Ni3Ag3Sn2 [Pmm2, No. 25] was studied in SevenNet-0 (machine-learned potential), where its volume equals 16 Å³ per atom.